Relaxed structures from a DFT study of self-trapped holes (a peroxide at charge +2) in amorphous InGaZnO4 (cooled at 3 K/ps)

They can include metastable forms and reference structures, such as a clean host or a free molecule. Learned potentials proposed many of the starting structures, and made any amorphous part.

A periodic cell (24 Ga, 24 In, 96 O and 24 Zn atoms, charge +2), relaxed in r2SCAN:
168
Lattice="12.8569 0 0 0 12.8569 0 0 0 12.8569" pbc="T T T"
Ga 9.549 7.345 0.021
Ga 2.247 1.214 0.221
In 8.064 3.07 0.223
O 3.721 0.129 0.257
Zn 2.55 11.33 0.336
O 0.985 12.674 0.388
Zn 10.185 0.075 0.548
O 7.04 9.403 0.639
O 6.407 4.614 0.749
O 10.946 6.218 0.745
In 5.55 0.864 0.937
Ga 4.594 4.317 1.012
O 8.047 6.89 1.016
Zn 3.884 8.838 0.954
O 1.008 5.403 1.219
O 0.157 8.842 1.185
Zn 7.495 11.183 1.243
Zn 0.293 3.574 1.353
Zn 12.756 6.998 1.537
In 11.133 10.192 1.46
O 4.297 2.566 1.589
O 7.285 1.782 1.668
O 9.339 4.046 1.736
O 9.323 11.612 1.741
O 1.485 2.042 1.75
O 2.828 10.292 2.034
O 11.204 0.792 2.084
Ga 6.951 8.228 2.088
O 6.056 12.069 2.148
O 3.922 5.447 2.278
In 0.297 0.225 2.38
Zn 10.382 2.478 2.379
In 7.694 5.272 2.448
Ga 10.768 5.296 2.539
O 5.085 8.883 2.469
Ga 2.117 5.571 2.64
O 11.821 3.759 2.875
In 1.266 9.277 2.939
O 0.005 11.066 2.865
In 4.543 11.082 3.039
O 6.434 6.742 3.217
O 2.285 7.369 3.211
O 8.161 8.988 3.245
In 3.019 2.135 3.267
O 12.102 6.461 3.308
Ga 7.389 2.183 3.432
O 10.893 9.411 3.395
Zn 9.622 12.638 3.413
In 4.41 7.171 3.49
O 3.469 0.01 3.607
O 9.407 6.056 3.586
O 9.157 1.751 3.821
O 1.858 4.109 3.813
O 6.959 3.918 3.87
Zn 9.791 7.966 3.854
O 0.939 0.916 4.356
O 6.331 1.206 4.555
Zn 12.856 3.807 4.627
Ga 7.757 9.981 4.682
In 11.905 10.557 4.811
O 5.914 10.671 4.751
O 8.469 11.689 4.802
O 11.045 12.516 4.835
O 0.527 8.819 4.937
Zn 6.156 5.249 5.047
O 3.765 2.658 5.138
O 4.287 5.938 5.17
In 12.56 6.911 5.313
In 2.417 12.454 5.334
Zn 2.959 4.435 5.427
O 3.165 10.331 5.388
Ga 12.366 0.729 5.525
Zn 9.744 2.52 5.455
Zn 9.432 5.9 5.605
O 11.794 2.509 5.703
Ga 5.428 2.268 5.763
O 10.595 7.477 5.817
In 6.711 12.377 5.842
O 0.742 11.312 5.927
O 0.415 5.129 6.06
O 5.29 8.248 6.107
O 7.507 6.198 6.167
O 8.166 9.034 6.206
Ga 4.798 9.989 6.159
Ga 1.637 9.583 6.281
O 9.488 4.151 6.379
Zn 9.779 12.11 6.46
O 5.885 3.866 6.593
Ga 4.028 6.816 6.831
O 11.042 10.591 6.85
Ga 6.897 7.764 6.991
O 2.594 7.975 6.998
O 5.961 1.075 7.104
O 9.63 1.265 7.053
Zn 10.019 8.927 7.104
O 2.889 0.331 7.179
O 3.118 5.013 7.328
O 12.398 0.367 7.382
O 5.399 11.16 7.419
In 7.748 4.485 7.491
O 8.088 11.906 7.49
In 11.348 2.259 7.853
O 0.714 9.59 7.914
Zn 4.563 3.831 8.046
O 5.427 6.591 8.047
In 1.187 4.879 8.13
Ga 12.515 11.202 8.076
Zn 1.366 0.959 8.168
In 7.937 1.014 8.329
In 4.526 0.289 8.509
O 0.486 2.814 8.494
O 0.466 6.802 8.471
Ga 1.754 8.126 8.705
O 7.402 8.456 8.659
O 8.655 5.764 8.841
In 7.026 10.651 8.846
O 7.64 2.973 8.878
O 3.881 2.274 8.991
O 10.309 8.407 9.067
O 1.071 12.158 9.243
Ga 8.763 7.456 9.445
Zn 11.794 7.23 9.54
O 2.852 9.351 9.535
O 6.406 12.767 9.559
O 10.665 3.051 9.707
Ga 5 6.345 9.809
O 11.65 11.053 9.755
O 5.15 4.492 9.906
Ga 2.329 11.028 9.946
Zn 9.545 4.61 10.117
O 3.208 6.823 10.053
O 8.901 0.593 10.234
O 3.775 12.137 10.229
O 1.677 4.56 10.277
O 5.622 9.958 10.345
Zn 6.705 3.46 10.466
O 8.308 10.381 10.571
In 0.271 2.918 10.685
In 3.432 3.354 10.693
O 10.916 5.902 10.671
O 12.038 1.12 10.841
Ga 10.273 1.636 10.882
In 10.284 10.105 10.915
O 0.244 7.809 11.034
Zn 3.949 8.67 10.997
Ga 7.274 0.445 11.113
O 5.767 7.165 11.288
O 8.515 7.404 11.297
In 12.767 12.112 11.298
Ga 5.017 11.403 11.404
O 2.024 2.049 11.504
O 8.134 4.441 11.482
In 7.039 8.961 11.509
Ga 2.443 6.092 11.64
O 1.434 10.667 11.584
O 6.54 2.015 11.816
O 0.533 6.586 11.835
Ga 11.864 5.444 12.119
Zn 7.035 5.949 12.208
O 3.561 4.708 12.333
O 6.47 12.176 12.328
O 12.285 3.723 12.433
Zn 1.178 8.92 12.365
O 4.065 10.194 12.417
O 11.163 11.457 12.522
O 9.636 1.732 12.597
O 2.828 7.771 12.574
O 10.333 8.96 12.744

A periodic cell (24 Ga, 24 In, 96 O and 24 Zn atoms, charge +2), relaxed in HSE06:
168
Lattice="12.8569 0 0 0 12.8569 0 0 0 12.8569" pbc="T T T"
Ga 9.565 7.354 0.025
Ga 2.242 1.237 0.224
In 8.064 3.057 0.228
O 3.713 0.157 0.263
Zn 2.56 11.361 0.341
O 0.98 12.705 0.39
Zn 10.19 0.09 0.57
O 7.029 9.391 0.627
O 10.956 6.212 0.726
O 6.408 4.608 0.753
In 5.546 0.861 0.936
Ga 4.598 4.313 1.013
O 8.063 6.893 1.01
Zn 3.9 8.887 0.958
O 1.008 5.402 1.244
O 0.157 8.838 1.193
Zn 7.486 11.174 1.238
Zn 0.292 3.577 1.364
Zn 12.756 6.994 1.539
In 11.137 10.208 1.472
O 4.307 2.568 1.596
O 7.267 1.787 1.673
O 9.331 4.048 1.733
O 9.316 11.622 1.745
O 1.498 2.049 1.763
O 11.217 0.813 2.086
Ga 6.95 8.232 2.084
O 2.832 10.323 2.051
O 6.034 12.06 2.129
O 3.916 5.436 2.278
In 0.293 0.231 2.378
Zn 10.384 2.49 2.407
In 7.691 5.273 2.438
Ga 10.758 5.301 2.531
O 5.082 8.887 2.484
Ga 2.117 5.572 2.656
O 12.84 11.067 2.818
O 11.815 3.777 2.888
In 1.269 9.288 2.918
In 4.545 11.094 3.062
O 6.426 6.742 3.18
O 2.296 7.377 3.197
In 3.036 2.14 3.259
O 12.076 6.477 3.299
O 8.142 8.992 3.252
Ga 7.389 2.194 3.433
O 10.874 9.43 3.394
Zn 9.602 12.638 3.423
In 4.41 7.159 3.463
O 3.492 0.029 3.62
O 9.396 6.06 3.568
O 9.153 1.757 3.825
O 1.86 4.123 3.838
O 6.953 3.927 3.855
Zn 9.781 7.974 3.852
O 0.935 0.913 4.343
O 6.368 1.21 4.58
Zn 12.853 3.802 4.653
Ga 7.747 9.98 4.691
In 11.903 10.562 4.786
O 5.915 10.684 4.761
O 8.458 11.685 4.822
O 11.04 12.506 4.828
O 0.529 8.815 4.903
O 3.789 2.654 5.119
Zn 6.161 5.246 5.057
O 4.301 5.967 5.169
In 12.543 6.919 5.285
In 2.433 12.481 5.327
Zn 3.008 4.435 5.417
O 3.189 10.36 5.388
Ga 12.376 0.693 5.52
Zn 9.758 2.492 5.477
Zn 9.414 5.894 5.584
O 11.806 2.471 5.725
Ga 5.442 2.262 5.768
O 10.59 7.47 5.794
O 0.76 11.324 5.799
In 6.713 12.373 5.862
O 0.355 5.152 6.078
O 5.296 8.262 6.139
O 7.5 6.196 6.183
O 8.165 9.027 6.201
Ga 1.637 9.621 6.219
Ga 4.805 9.996 6.169
O 9.453 4.144 6.347
Zn 9.773 12.093 6.46
O 5.889 3.86 6.595
Ga 4.027 6.837 6.834
O 11.051 10.588 6.841
Ga 6.899 7.764 6.998
O 2.599 8.013 6.975
O 5.952 1.06 7.105
O 9.64 1.245 7.075
Zn 10.03 8.913 7.094
O 2.885 0.314 7.186
O 3.104 5.025 7.313
O 12.402 0.311 7.377
O 5.414 11.153 7.428
In 7.756 4.473 7.491
O 8.081 11.903 7.505
O 0.712 9.647 7.848
In 11.363 2.207 7.864
Zn 4.56 3.85 8.049
In 1.177 4.887 8.116
O 5.407 6.592 8.06
Ga 12.473 11.205 8.108
Zn 1.363 0.938 8.178
In 7.943 1 8.34
In 4.524 0.304 8.514
O 0.47 2.791 8.483
O 0.484 6.821 8.48
Ga 1.707 8.188 8.634
O 7.414 8.453 8.658
O 7.615 2.952 8.855
O 8.629 5.748 8.857
In 7.022 10.642 8.851
O 3.888 2.279 8.993
O 10.318 8.37 9.034
O 1.048 12.156 9.275
Ga 8.774 7.446 9.437
Zn 11.8 7.214 9.553
O 2.778 9.347 9.557
O 6.399 12.76 9.561
O 10.638 3.017 9.681
Ga 5.029 6.332 9.828
O 11.644 11.024 9.789
O 5.152 4.48 9.917
Ga 2.313 11.038 9.973
Zn 9.553 4.601 10.117
O 3.266 6.824 10.129
O 8.892 0.582 10.241
O 1.662 4.53 10.215
O 3.783 12.116 10.21
O 5.628 9.932 10.346
Zn 6.714 3.445 10.462
O 8.304 10.36 10.57
In 0.282 2.905 10.674
In 3.409 3.38 10.671
O 10.95 5.856 10.657
O 12.033 1.119 10.835
Ga 10.266 1.629 10.879
Zn 3.921 8.669 10.984
In 10.263 10.134 10.962
Ga 7.263 0.445 11.111
O 0.237 7.768 11.082
O 5.829 7.14 11.289
O 8.563 7.419 11.292
In 12.757 12.12 11.316
Ga 5.028 11.386 11.382
O 2.033 2.07 11.508
O 8.142 4.414 11.487
In 7.047 8.935 11.504
O 1.422 10.687 11.61
Ga 2.486 6.133 11.699
O 6.549 2.008 11.823
O 0.558 6.553 11.809
Ga 11.888 5.429 12.116
Zn 7.073 5.932 12.219
O 3.546 4.7 12.34
O 6.457 12.174 12.316
O 12.315 3.714 12.423
Zn 1.165 8.927 12.364
O 4.049 10.204 12.391
O 11.157 11.467 12.531
O 9.627 1.729 12.587
O 2.822 7.795 12.617
O 10.335 8.977 12.767

A periodic cell (24 Ga, 24 In, 96 O and 24 Zn atoms), relaxed in r2SCAN:
168
Lattice="12.8569 0 0 0 12.8569 0 0 0 12.8569" pbc="T T T"
Ga 2.218 1.183 0.235
In 7.906 3.036 0.249
O 3.663 0.063 0.303
Zn 2.439 11.26 0.404
O 0.942 12.648 0.373
Zn 10.101 0.009 0.517
O 6.858 9.405 0.669
O 6.355 4.624 0.83
Zn 12.712 6.889 0.873
O 8.086 6.881 1.01
Zn 3.895 8.85 1.011
In 5.427 0.762 1.123
Ga 4.555 4.317 1.081
O 0.178 8.78 1.076
Zn 0.218 3.635 1.153
O 0.973 5.42 1.317
Zn 7.452 11.13 1.345
In 11.144 10.099 1.377
O 10.88 6.681 1.497
O 4.243 2.557 1.645
O 7.184 1.693 1.71
O 1.4 2.07 1.679
O 9.176 3.959 1.672
O 9.293 11.55 1.75
O 11.123 0.778 2.046
Ga 6.9 8.188 2.068
O 2.752 10.243 2.093
Zn 10.322 2.513 2.237
O 5.961 11.934 2.243
O 3.848 5.438 2.332
In 0.227 0.242 2.367
In 7.784 5.274 2.477
O 5.043 8.835 2.562
O 11.797 3.706 2.713
O 12.732 11.036 2.69
Ga 11.054 5.402 2.832
Ga 2.026 5.603 2.756
In 1.157 9.147 2.881
O 8.173 9.024 3.11
O 6.478 6.723 3.229
In 4.443 10.986 3.198
In 2.905 2.239 3.288
O 2.294 7.365 3.333
Zn 9.749 7.857 3.291
Ga 7.394 2.194 3.441
O 10.963 9.266 3.365
Zn 9.675 12.666 3.372
O 3.504 0.111 3.535
In 4.425 7.092 3.552
O 9.164 1.768 3.819
O 9.517 5.998 3.788
O 7.015 3.924 3.907
O 1.876 4.087 3.858
O 12.384 5.898 4.039
O 0.942 1.038 4.297
O 6.355 1.212 4.585
Zn 12.848 3.958 4.625
Ga 7.896 9.942 4.64
In 11.913 10.566 4.713
O 6.077 10.602 4.809
O 8.574 11.667 4.791
O 11.103 12.556 4.805
O 0.549 8.79 4.963
Zn 6.194 5.184 5.121
O 4.316 5.861 5.236
O 3.409 10.439 5.22
O 3.704 2.617 5.253
In 2.511 12.674 5.296
Zn 9.787 2.474 5.445
O 0.923 11.342 5.375
Ga 12.406 0.787 5.532
Zn 2.814 4.418 5.634
O 11.835 2.564 5.71
Ga 5.408 2.238 5.804
Zn 9.655 5.933 5.765
In 0.045 6.884 5.79
In 6.775 12.348 5.816
O 5.462 8.167 6.02
Ga 1.777 9.789 6.008
O 8.39 8.867 6.054
O 7.655 6.096 6.216
Ga 4.904 9.891 6.173
O 0.805 4.951 6.275
Zn 9.86 12.15 6.45
O 5.964 3.819 6.631
O 9.72 4.076 6.591
O 10.939 7.15 6.616
O 11.112 10.57 6.781
Ga 4.137 6.799 6.875
Ga 7.043 7.722 6.925
O 2.91 8.249 6.893
O 5.936 0.982 7.094
O 9.721 1.286 7.101
Zn 10.075 8.947 7.122
O 2.842 0.227 7.258
O 12.536 0.178 7.284
O 3.223 5.131 7.512
O 5.415 11.058 7.469
O 8.136 11.874 7.471
In 7.861 4.467 7.586
O 0.98 9.962 7.707
In 11.206 2.792 7.826
O 0.63 7.137 8.037
Zn 4.619 3.836 8.075
O 5.554 6.628 8.086
Ga 12.505 11.276 8.08
Zn 1.304 0.947 8.197
In 7.992 0.96 8.345
In 1.216 4.999 8.361
Ga 1.856 8.427 8.443
In 4.523 0.26 8.54
O 0.42 2.717 8.529
O 7.504 8.506 8.549
Zn 11.528 6.912 8.574
O 7.556 2.899 8.835
O 8.851 5.761 8.906
In 7.015 10.654 8.886
O 3.94 2.262 9.008
O 10.336 8.377 9.122
O 12.116 5.26 9.372
O 1.047 12.256 9.443
Ga 8.738 7.477 9.487
O 6.406 12.733 9.563
O 2.78 9.367 9.665
O 11.647 10.995 9.709
O 10.437 3.069 9.777
Ga 5.039 6.335 9.829
O 5.179 4.49 9.923
O 3.276 6.824 10.086
Ga 2.292 11.067 10.066
O 8.847 0.55 10.276
O 1.795 4.533 10.349
O 3.779 12.126 10.282
Zn 6.703 3.413 10.448
Zn 9.582 4.723 10.418
O 5.613 9.945 10.405
In 0.333 2.754 10.648
O 8.321 10.37 10.563
In 3.518 3.314 10.749
Ga 10.19 1.64 10.918
In 10.299 9.97 10.865
O 11.942 1.107 10.981
Zn 3.993 8.606 11.032
Ga 7.211 0.428 11.153
Ga 12.262 5.499 11.223
O 5.744 7.181 11.327
O 8.424 7.443 11.292
In 12.693 12.076 11.322
O 2.098 1.964 11.474
O 7.993 4.436 11.508
Ga 4.98 11.375 11.488
O 10.549 5.992 11.591
Ga 2.471 6.076 11.649
In 7.056 8.978 11.563
O 1.312 10.538 11.625
O 0.642 6.796 11.727
O 6.452 2.001 11.795
O 12.441 3.908 12.174
Zn 1.246 8.721 12.244
Zn 6.998 5.973 12.283
O 3.572 4.676 12.378
O 3.968 10.183 12.44
O 6.424 12.168 12.393
O 11.073 11.402 12.476
O 9.516 1.692 12.631
O 2.918 7.716 12.639
O 10.351 8.854 12.675
Ga 9.707 7.117 12.818

A periodic cell (24 Ga, 24 In, 96 O and 24 Zn atoms, charge +1, net moment 1 μB), relaxed in r2SCAN:
168
Lattice="12.8569 0 0 0 12.8569 0 0 0 12.8569" pbc="T T T"
Ga 2.243 1.186 0.221
In 8.064 3.074 0.225
O 3.718 0.107 0.294
Zn 2.523 11.285 0.31
O 0.967 12.666 0.377
Zn 10.206 0.036 0.522
O 7.044 9.413 0.622
O 6.399 4.618 0.737
In 5.546 0.871 0.944
O 11.039 6.188 0.87
O 8.153 6.86 0.932
Ga 4.59 4.321 1.021
Zn 3.899 8.85 0.955
O 0.162 8.82 1.171
Zn 7.495 11.195 1.222
O 0.974 5.39 1.317
Zn 0.301 3.543 1.384
In 11.119 10.104 1.381
O 4.308 2.57 1.611
O 7.279 1.791 1.672
O 9.34 4.021 1.74
Zn 12.749 7.016 1.699
O 9.33 11.579 1.716
O 1.496 2.014 1.76
Ga 7.01 8.219 2.032
O 2.835 10.308 2.037
O 11.201 0.766 2.07
O 6.076 12.083 2.154
O 3.935 5.45 2.298
In 0.296 0.202 2.377
Zn 10.378 2.453 2.355
In 7.721 5.287 2.412
O 5.105 8.904 2.469
Ga 10.792 5.273 2.579
Ga 2.136 5.57 2.686
O 11.817 3.715 2.899
In 1.278 9.281 2.93
O 0.025 11.053 2.87
In 4.555 11.082 3.018
O 6.458 6.763 3.141
O 2.309 7.38 3.226
O 8.181 8.983 3.23
In 3.024 2.123 3.282
O 10.924 9.373 3.338
Ga 7.398 2.206 3.432
O 12.127 6.396 3.44
Zn 9.626 12.62 3.383
In 4.442 7.189 3.496
O 3.504 0.007 3.643
O 9.41 6.046 3.59
O 9.158 1.738 3.815
O 1.875 4.086 3.83
Zn 9.813 7.951 3.83
O 6.968 3.946 3.854
O 0.945 0.908 4.354
O 6.351 1.226 4.564
Zn 0 3.803 4.634
Ga 7.743 9.972 4.66
O 5.902 10.67 4.749
In 11.899 10.54 4.782
O 8.461 11.68 4.778
O 11.04 12.511 4.817
O 0.513 8.811 4.937
O 3.78 2.66 5.149
Zn 6.139 5.215 5.074
O 4.287 5.952 5.184
In 2.412 12.436 5.342
Zn 9.768 2.51 5.44
Zn 2.961 4.43 5.446
In 12.574 6.908 5.434
O 3.144 10.319 5.42
Ga 12.374 0.702 5.525
Zn 9.42 5.91 5.598
O 11.804 2.484 5.713
Ga 5.435 2.267 5.78
O 10.581 7.486 5.824
In 6.709 12.376 5.827
O 0.723 11.318 5.902
O 0.44 5.089 6.075
O 5.228 8.253 6.105
O 7.49 6.192 6.186
O 8.124 9.027 6.19
Ga 4.786 10.005 6.167
O 9.495 4.149 6.349
Ga 1.619 9.558 6.296
Zn 9.77 12.112 6.435
O 5.913 3.86 6.61
O 11.007 10.583 6.808
Ga 3.946 6.831 6.862
Ga 6.84 7.763 6.969
O 2.462 7.925 7.049
O 5.958 1.063 7.106
O 9.631 1.28 7.063
Zn 9.998 8.924 7.095
O 2.879 0.327 7.188
O 3.114 5.003 7.338
O 12.375 0.333 7.384
O 5.404 11.175 7.414
In 7.795 4.485 7.511
O 8.087 11.916 7.474
In 11.346 2.255 7.866
O 0.636 9.617 7.879
Zn 4.584 3.857 8.062
In 1.175 4.871 8.144
O 5.375 6.606 8.054
Ga 12.476 11.227 8.053
Zn 1.351 0.936 8.183
In 7.927 1.02 8.323
In 4.519 0.293 8.518
O 0.473 2.765 8.486
O 0.317 6.736 8.452
O 7.353 8.453 8.628
O 8.802 5.751 8.823
Ga 1.542 8.186 8.818
In 7.027 10.663 8.84
O 7.623 2.976 8.878
O 3.92 2.284 8.999
O 10.27 8.412 9.063
O 1.069 12.147 9.267
Ga 8.713 7.463 9.392
O 2.879 9.373 9.44
O 6.412 12.779 9.561
Zn 11.759 7.241 9.684
O 11.579 11.131 9.704
O 10.703 3.118 9.753
Ga 4.959 6.368 9.827
O 5.153 4.514 9.925
Ga 2.336 11.013 9.967
O 3.174 6.812 10.09
O 8.902 0.644 10.226
O 1.663 4.498 10.232
Zn 9.625 4.696 10.23
O 3.772 12.153 10.243
O 5.626 9.982 10.328
O 0.283 8.456 10.43
Zn 6.713 3.484 10.472
O 8.315 10.387 10.549
In 0.281 2.892 10.694
In 3.429 3.365 10.695
In 10.3 10.037 10.841
O 12.028 1.108 10.853
Ga 10.28 1.667 10.896
Zn 3.888 8.694 10.978
Ga 7.281 0.465 11.112
O 10.799 6.117 11.071
O 8.437 7.411 11.222
O 5.735 7.181 11.302
In 12.765 12.075 11.278
Ga 5.025 11.414 11.401
O 2.046 2.03 11.507
O 8.143 4.456 11.49
In 7.027 8.97 11.494
O 1.441 10.629 11.602
Ga 2.43 6.119 11.696
O 6.543 2.031 11.816
O 0.629 6.61 11.834
Zn 7.029 5.983 12.218
Zn 1.046 8.709 12.245
Ga 12.095 5.506 12.262
O 6.48 12.194 12.328
O 12.318 3.719 12.446
O 3.53 4.699 12.356
O 4.091 10.204 12.412
O 11.158 11.406 12.497
O 9.634 1.717 12.611
Ga 9.69 7.161 12.649
O 2.856 7.806 12.589
O 10.402 8.847 12.624

A periodic cell (24 Ga, 24 In, 96 O and 24 Zn atoms), relaxed in r2SCAN:
168
Lattice="12.8569 0 0 0 12.8569 0 0 0 12.8569" pbc="T T T"
Ga 2.268 1.191 0.194
In 8.077 3.057 0.215
O 3.735 0.1 0.283
Zn 2.536 11.282 0.285
O 0.98 12.697 0.346
Zn 10.247 0.008 0.465
O 7.06 9.402 0.584
O 6.421 4.606 0.735
In 5.56 0.858 0.933
O 11.071 6.162 0.877
O 8.183 6.849 0.913
Zn 3.881 8.853 0.94
Ga 4.612 4.311 1.033
O 0.158 8.799 1.119
Zn 7.523 11.183 1.178
O 1.017 5.366 1.327
In 11.138 10.083 1.321
Zn 0.325 3.532 1.393
O 4.343 2.562 1.627
O 7.293 1.778 1.663
O 1.535 2.026 1.737
O 9.351 4.012 1.724
Zn 12.793 6.998 1.659
O 9.351 11.578 1.674
O 11.215 0.772 2.022
Ga 7.021 8.217 1.996
O 2.849 10.334 2.02
O 6.101 12.062 2.123
In 0.309 0.207 2.332
Zn 10.398 2.453 2.318
O 3.956 5.437 2.318
In 7.743 5.288 2.397
O 5.111 8.906 2.441
Ga 10.826 5.272 2.579
Ga 2.156 5.574 2.706
O 0.003 11.052 2.775
O 11.833 3.709 2.906
In 1.274 9.288 2.857
In 4.578 11.079 3.002
O 6.47 6.766 3.11
O 2.328 7.393 3.21
O 8.185 8.981 3.203
In 3.029 2.126 3.277
O 10.922 9.371 3.287
Zn 9.646 12.626 3.33
Ga 7.419 2.214 3.418
O 12.174 6.389 3.421
In 4.459 7.202 3.493
O 3.572 0.028 3.622
O 9.434 6.043 3.571
O 9.18 1.741 3.788
O 6.981 3.952 3.843
Zn 9.821 7.953 3.798
O 1.885 4.103 3.865
O 0.999 0.951 4.289
O 6.381 1.232 4.554
Ga 7.761 9.974 4.633
Zn 0.016 3.82 4.655
In 11.902 10.551 4.711
O 5.928 10.677 4.725
O 8.483 11.685 4.739
O 11.067 12.537 4.761
O 0.514 8.844 4.869
O 3.797 2.654 5.146
Zn 6.139 5.221 5.061
O 4.298 5.969 5.185
In 2.47 12.467 5.307
Zn 9.822 2.498 5.408
In 12.603 6.945 5.4
O 3.187 10.358 5.388
Ga 12.444 0.671 5.474
Zn 3.005 4.432 5.451
Zn 9.44 5.916 5.582
O 11.85 2.459 5.693
O 0.75 11.377 5.72
Ga 5.456 2.265 5.77
O 10.593 7.497 5.772
In 6.735 12.376 5.809
O 0.386 5.125 6.115
O 5.229 8.264 6.072
O 7.499 6.188 6.169
O 8.12 9.029 6.166
Ga 1.645 9.58 6.218
Ga 4.815 10.02 6.151
O 9.508 4.143 6.3
Zn 9.787 12.128 6.375
O 5.919 3.865 6.595
O 11 10.597 6.732
Ga 3.894 6.888 6.858
Ga 6.827 7.754 6.946
O 9.669 1.279 7.039
O 2.397 7.96 6.954
O 5.987 1.063 7.089
Zn 10.009 8.925 7.052
O 2.91 0.313 7.18
O 12.43 0.326 7.338
O 3.109 5.029 7.329
O 5.45 11.173 7.4
O 8.12 11.919 7.44
In 7.817 4.463 7.475
In 11.392 2.242 7.84
O 0.6 9.76 7.75
Zn 4.587 3.887 8.048
O 5.334 6.64 8.043
Ga 12.411 11.309 8.028
Zn 1.4 0.954 8.184
In 1.181 4.956 8.156
In 7.969 1.01 8.305
In 4.559 0.293 8.505
O 0.498 2.764 8.464
O 0.303 6.808 8.528
O 7.357 8.421 8.597
O 7.635 2.961 8.848
O 8.802 5.716 8.803
In 7.115 10.645 8.826
Ga 1.199 8.422 8.913
O 3.953 2.291 8.982
O 10.28 8.352 8.972
O 1.09 12.186 9.29
Ga 8.727 7.44 9.35
O 2.737 9.345 9.466
O 6.453 12.77 9.538
O 11.444 11.365 9.602
O 10.715 3.105 9.717
Ga 5.005 6.38 9.839
Zn 11.767 7.199 9.834
O 5.191 4.516 9.905
Ga 2.347 11.042 9.99
O 8.914 0.661 10.212
O 1.679 4.483 10.192
Zn 9.627 4.666 10.209
O 3.255 6.786 10.207
O 3.824 12.126 10.216
O 5.697 9.969 10.286
Zn 6.729 3.459 10.448
O 12.75 8.798 10.376
O 8.457 10.285 10.475
In 0.32 2.888 10.677
In 3.457 3.396 10.674
In 10.512 9.899 10.701
O 12.055 1.132 10.87
Ga 10.304 1.665 10.877
Zn 3.793 8.65 10.986
Ga 7.3 0.464 11.096
O 10.791 6.041 11.113
O 8.483 7.359 11.185
In 12.766 12.078 11.234
O 5.809 7.172 11.307
Ga 5.076 11.363 11.365
O 2.097 2.035 11.478
O 8.152 4.42 11.473
In 7.108 8.954 11.452
O 1.46 10.656 11.613
O 6.544 2.017 11.808
Ga 2.437 6.129 11.78
O 0.63 6.552 11.794
Zn 0.871 8.665 12.081
Zn 7.067 5.963 12.202
Ga 12.135 5.458 12.281
O 6.514 12.169 12.3
O 3.542 4.68 12.379
O 4.109 10.169 12.359
O 12.347 3.671 12.454
O 11.199 11.376 12.455
O 9.642 1.702 12.591
Ga 9.725 7.127 12.626
O 2.771 7.83 12.635
O 10.422 8.814 12.585
